According to scalar-relativistic r2SCAN, an isolated pair of neutral Si and Re atoms (lowest electronic state found, classical scattering by the repulsive part of the potential, Re striking Si at rest, by laboratory energy) (remark: not checked against measurements) has a nuclear contribution to the stopping cross section at 763 eV of 681 eV Å², a nuclear contribution to the stopping cross section at 2289 eV of 1260 eV Å², a nuclear contribution to the stopping cross section at 7630 eV of 2190 eV Å² and a nuclear contribution to the stopping cross section at 22890 eV of 3350 eV Å².

According to LAK ΔSCF on r2SCAN geometries, a Zn atom (neighbours O at 1.91, 1.99 and 2.06 Å; H at 1.69 Å; nearest metal Zn at 2.89 Å; 1.69 Å from the defect) at an O vacancy holding one H (charge +1; as H on metal; the missing O was bonded to 1 In and 3 Zn; nearest metals Zn at 1.7 Å, Zn at 1.9 Å, In at 2.2 Å, Zn at 2.5 Å and Ga at 3.6 Å) in non-crystalline In–Ga–Zn oxide with [In]:[Ga]:[Zn] = 1:1:4 (remark: not checked against measurements; a learned potential made the glass; without the cell's charged background, about 0.2 eV higher per unit of positive charge) has a Zn 2p XPS binding energy shift vs. the mean over Zn atoms in the defect-free film of 0.62 eV.

According to r²SCAN, an O atom (bonded to 1 In, 2 Ga and 1 Zn; 3.36 Å from the defect) at an O vacancy holding one H (charge +1; as H on metal; the missing O was bonded to 1 In, 1 Ga and 2 Zn; nearest metals Ga at 2.0 Å, Zn at 2.2 Å, Zn at 2.4 Å, In at 3.0 Å and Ga at 3.1 Å) in InGaZnO4 in the amorphous phase (remark: such values missed their lab check; a learned potential made the glass; the sign means little, as η is near 1) has a ¹⁷O quadrupole coupling C_Q (eQV_zz/h) of 1.96 MHz and an asymmetry parameter of the nuclear quadrupole interaction of 0.92.

According to r2SCAN+rVV10 with HSE06 band edges, interstitial silver in 2H-tungsten diselenide (remark: a lower state may be missing) has a maximum stable charge state of 1 e and a lowest stable charge state q of 0.00 e.

According to RPBE//r2SCAN+rVV10, initially bare Mo(100), after adsorbing 1.3 Cl per nm² (0.79 nm² cell) (remark: a rebuilt layer, which a real surface needn't reach; r2SCAN+rVV10 missed its lab check on level shifts; r2SCAN+rVV10's magnetism here may be an artefact) has a WF of 4.14 eV and a modification-induced work function change, ΔΦ of 0.23 eV.

At the transition-state theory on r2SCAN+rVV10 level, one HF molecule in low-density amorphous form of SiO2 (at one cell's bottleneck, in a ring of 13 Si and 13 O atoms, centred 2.92 Å from the nearest atom of the undisturbed glass, closest contact H to O 2.60 Å) (remark: not checked against measurements; the glass is a bond-switching model; a lower path may be missing; uncertain by an order of magnitude or more; a real film may be far more permeable) shows a log10 permeability coefficient (mol m⁻¹ s⁻¹ Pa⁻¹) for that cell at 200 °C, dilute gas of -11.0, a log10 permeability coefficient (mol m⁻¹ s⁻¹ Pa⁻¹) for that cell at 400 °C, dilute gas of -11.5 and a log10 permeability coefficient (mol m⁻¹ s⁻¹ Pa⁻¹) for that cell at 900 °C, dilute gas of -11.9.

At the ωB97M(2)//PBE0-D3(BJ) level, the gas-phase reaction TiBr4 + H2 → TiHBr3 + HBr (remark: not checked against measurements) shows a ΔH_rxn at 298 K of 179.6 kJ/mol.

According to r²SCAN, the Σ51 (551)[1-10] symmetric tilt grain boundary in rock-salt ZrN (remark: not checked against measurements) has an ideal work of separation referenced to relaxed pristine surfaces of 3.39 J/m^2 and an energy per unit area to cleave the defect-free crystal along the boundary planes of 5.36 J/m^2.

According to r2SCAN on r2SCAN+rVV10 geometries, a C atom (bonded to 3 H and N; one of 6 alike) of intact adsorbed Al(NMe2)3 on β-Si3N4(0001) with 6.0 NH2 and 6.0 NH per nm² (coverage 0.67 per nm²) has a net Bader charge of the carbon atom in the ground state of 0.35 e, a Bader charge of C with the core hole (hole charge included) of -0.76 e, an adsorbate Bader electron gain in the core-hole state (overstates charge transfer) of 0.07 and an initial-state ΔBE(C 1s) range across like atoms (max − min) of 0.24 eV.

At the HSE level, interstitial titanium in ordered Hf0.5Zr0.5O2 (P-1, triclinic) (an ordered alloy) (remark: a lower state may be missing; this method missed its lab check on levels) shows a PL band width W(300 K) for electron capture by the +4 state of 0.76 eV.

At the r2SCAN+rVV10 level, Bi on Sn's site in free-standing monolayer 1T-SnS2 (remark: a lower bound, as the guest's own compounds aren't counted; not checked against measurements) shows a formation energy of the neutral defect (Sn-rich, Bi from solid Bi) of 1.57 eV and a formation energy of the neutral defect (S-rich, Bi from solid Bi) of 0.19 eV.

According to GGA-PBEsol, a lone Ir adatom on an Ag-doped Ir(111) surface (1/4 of top-layer sites substituted) (remark: not checked against measurements; the added element's arrangement is assumed) has a lowest hopping diffusion barrier of 1.748 eV and an exchange diffusion barrier with a surface atom of 1.305 eV.

According to r²SCAN, an O atom (bonded to 1 In, 1 Ga and 2 Zn; to 1 In, 1 Ga and 1 Zn without the defect; 3.91 Å from the defect) at interstitial H (charge -1; as a hydroxyl; nearest metals Zn at 2.4 Å, Zn at 2.4 Å, Zn at 2.6 Å, Ga at 2.7 Å and Ga at 2.8 Å) in amorphous In-Ga-Zn oxide (In:Ga:Zn = 1:3:6) (remark: such values missed their lab check; a learned potential made the glass; metals trap two of the electrons, and in HSE06 such forms are almost never as stable as charge +1; includes a lasting rearrangement of the glass; the sign means little, as η is near 1) has a ¹⁷O quadrupole coupling C_Q (eQV_zz/h) of -3.32 MHz and an asymmetry parameter of the nuclear quadrupole interaction of 0.99.

At the rev-vdW-DF2 level, *CHNH2 → *NH2 + *CH on β-Mo2N(001) (Mo/N-terminated) (remark: not checked against measurements) shows a ΔEr (each adsorbed species calculated separately) of -1.22 eV.

At the binary-encounter-Bethe (BEB) theory on Hartree-Fock orbitals with an ωB97M-V threshold level, gaseous LaH2(OH) (name: dihydrido(hydroxo)lanthanum) (remark: not checked against measurements; Hartree-Fock's electronic state may differ from DFT's) shows a maximum total ionisation cross section by electron impact of 8.76 Å² and an incident electron energy at maximum ionization cross section of 64 eV.

According to transition-state theory on optB88-vdW//r2SCAN+rVV10, MoOF4 adsorbed on bare TiSi2(001) in the C54 phase (1.57 nm² cell, gas at 10 Pa) (remark: not checked against measurements; a lower, reacted state exists; the slab has a lower form) has a log10(θ) at adsorption-desorption equilibrium for the intact molecule, 250 °C, reactions ignored of 0.0.

According to r2SCAN+rVV10//rev-vdW-DF2, solid Ru(C9H12)(acac)2 (C9H12 has SMILES C1=CC2CC=CC(C1)C2) (molecular crystal, space group P-1, 2 formula units per primitive cell) (remark: the same calculation in rev-vdW-DF2 missed its lab check on differences between like compounds) has a static-lattice sublimation energy of 141.7 kJ/mol and an enthalpy of sublimation at 298 K, estimated as the static sublimation energy minus 2RT of 136.8 kJ/mol.

At the r²SCAN level, interstitial H in amorphous In-Ga-Zn oxide (In:Ga:Zn = 1:3:2) (mean over sites) (remark: a learned potential made the glass; not checked against measurements; in r2SCAN it would probably ionise first at some sites) shows a lowest Em for one H jump from metal to metal, charge -1 of 0.76 eV.

According to HSE, arsenic-site silicon in zinc-blende boron arsenide (with the pure elements as reservoirs) (remark: not checked against measurements) has an energy of defect formation with the Fermi level at the gap centre of 0.29 eV, a preferred defect charge q with the electron chemical potential at mid-gap of -1 e and an E_f(q = -1, EF = E_VBM) of 1.20 eV.

At the r2SCAN+rVV10 level, polar orthorhombic (space group No. 29) HfO2 with Zr on 25% of cation sites, the dopants arranged to fill adjacent cation planes normal to c in turn (stress-free, Hf24Zr8O64 cell, single domain, axis 1 the long one and 3 along the polarization as counted from fluorite) (remark: not checked against measurements) shows a piezoelectric coefficient d33 of -2.2 pm/V, a piezoelectric coefficient d31 of -2.4 pm/V, a piezoelectric coefficient d32 of -2.1 pm/V, a piezoelectric coefficient d15 of -2.4 pm/V, a piezoelectric coefficient d24 of 6.9 pm/V and a d33,f of a substrate-clamped film along the c axis of -3.63 pm/V.

According to r2SCAN+rVV10, polar orthorhombic HfO2 (space group 29) with cation-site Ca at 3.12% and compensating O vacancies on 1.56% of the O sublattice ((001) film at +1% biaxial strain, one quasi-random Hf31CaO63 cell, single domain, axis 1 the long one and 3 along the polarization as counted from fluorite) (remark: not checked against measurements) has a stress-form piezoelectric constant (e33) of -1.59 C/m², a stress-form piezoelectric constant (e31) of -1.90 C/m², a stress-form piezoelectric constant (e32) of -1.53 C/m², a stress-form piezoelectric constant (e15) of -0.34 C/m² and a stress-form piezoelectric constant (e24) of 0.50 C/m².

According to r2SCAN with HSE06 band edges + a polaron self-interaction correction, tin-site germanium in rutile tin dioxide (P42/mnm, tetragonal) (remark: the host's gap may be too narrow) has a (1+/0) donor level above the valence band of 0.35 eV and a (1+/0) donor level below the conduction band of 2.50 eV.

At the ωB97M-V/SMD//B3LYP-D4 level, aq. HOCl oxidation of Ge(SiH3)(OH)2-SiH3 (Ge-Si bond, SiGe cluster model) (3 further explicit waters, etchant at 1 mol/L, multistep oxidation) (remark: this method missed its lab check; ωB97M-V's barriers for Ge and SiGe are far above those from measured etch rates) shows a Gibbs free energy barrier at 25 °C (largest rise from the reactants or any preceding minimum) of 65.6 kJ/mol, a log10 of the reaction rate per bond in 1/s from the Eyring equation at 25 °C with 1 M etchant of 1.3 and a log10 of the bimolecular Eyring rate constant per bond (L mol⁻¹ s⁻¹, 25 °C, dilute limit) of 1.3.

At the r2SCAN+rVV10 level, a 4-atom Mn cluster on TiN(111), with a full layer of NH in the places of the next N (lowest heaped or upright form) (remark: an idealized termination) shows a min. d(Mn–Mn), intracluster of 2.58 Å, a minimum distance to surface N atoms of 2.06 Å, a Σq_Bader over the cluster atoms of 2.41 e, a cluster net spin magnetic moment from Hirshfeld analysis of 0.6 Bohr magnetons and a metal–support adhesion energy of the whole cluster, with the free cluster held in its adsorbed shape (positive if bound) of 5.43 eV.

At the PBEsol on HSE06 geometries level, the model's only Si atom bonded to two N, one O and one Si in the Si in a stack of nitrided SiO2/Si(001) (remark: atoms' shifts narrowly missed their lab check; one small model of the interface; the frozen core made Si's shifts 12% too large in test molecules) shows an initial-state Si 2p binding-energy shift (relative to the mean line inside the Si) of 1.50 eV.

At the r²SCAN level, titanium-site antimony in cubic strontium titanate (Pm-3m, cubic) shows a shortest Sb–O separation, defect charge +1 of 1.95 Å and a magnitude of the Sb displacement from its lattice site for defect charge +1 of 0.00 Å.

At the HSE06-D3(BJ)//r2SCAN+rVV10 level, the reaction Si2H6(g) → SiH3* + SiH3* (dissociative adsorption) at the two atoms of one dimer (bare Si and bare Si) on hydrogen-covered Si(001)-(2×1) surface, apart from the reaction site, with one germanium atom in the nearest equivalent top-layer site that has no bond to the reaction site (2.36 nm² cell) (remark: r2SCAN+rVV10 missed its lab check on barriers) shows an activation energy from the adsorbed state of 0.31 eV, an apparent activation energy (TS relative to the separated reactants) of -0.28 eV, a reverse activation barrier Ea(rev) of 2.61 eV and an overall energy barrier (largest rise from any state to a later one) of 0.31 eV.

At the LAK on r2SCAN geometries level, an O atom (bonded to 2 In and 1 Ga; 2.76 Å from the defect) at an O vacancy holding two H (charge 0; as two H on metals; the missing O was bonded to 1 In and 2 Ga; nearest metals Ga at 1.9 Å, In at 2.4 Å, In at 3.1 Å, Ga at 3.3 Å and Ga at 3.4 Å) in amorphous InGaO_x (In/Ga = 1/2) (remark: such values missed their lab check; a learned potential made the glass; includes a lasting rearrangement of the glass) shows a ¹⁷O quadrupole coupling C_Q (eQV_zz/h) of 6.01 MHz.

At the ωB97M-V/SMD//B3LYP-D4 level, the second transition state in the aqueous oxidation of the Si-Si bond of SiF3-SiH3 (a cluster model of silicon) by HO2⁻ (3 further explicit waters, etchant at 1 mol/L, multistep oxidation; at this point: 2 H transfers) shows a bond order (Wiberg) of the Si–Si linkage to the departing fragment of 0.90, an IAO net charge q(Si) of the central atom of 1.65 e and a leaving Si atom charge (IAO) of 0.29 e.

At the PW6B95-D3(BJ)//ωB97X-D3(BJ) level, the reactant complex of the gas-phase protolysis Ir(EtCp)(chd) + HCl → Ir(chd)Cl + EtCpH (singlet; EtCpH: 1-ethylcyclopentadiene, chd: 1,3-cyclohexadiene) (remark: not checked against measurements) shows an enthalpy relative to the separated reactants at 298 K of -25.1 kJ/mol.

According to r2SCAN+rVV10, polar orthorhombic (Pca21) ZrO2 with Sr on 3.12% of the cation sites and Ta on 6.25% of the cation sites (stress-free, one quasi-random Zr29Ta2SrO64 cell) (remark: not checked against measurements) has a bulk modulus K (VRH) of 203 GPa and a VRH shear modulus of 105 GPa.

At the harmonic transition-state theory on RPBE//rev-vdW-DF2 level, HF(ads) → F(ads) + H(ads) on Rh(111) with 13.9 F atoms per nm² preadsorbed (1.01 nm² cell) shows a base-10 logarithm of the reaction probability per incident gas molecule at 300 °C, if not blocked by the layer of -31.2.